r2SCAN meta-GGA gives La2MgPd4As3 (space group P-4m2) an unscreened Drude plasma energy of 2.96 eV, a smallest principal value of unscreened ħω_p of 2.51 eV, a lowest plasmon energy ħω_pl of 13.09 eV, an absorptance averaged over the solar spectrum in the opaque limit of 50 %, a luminous transmittance of a 10 nm thick film of 33 % and a hyperbolic bandwidth of 0.00 eV.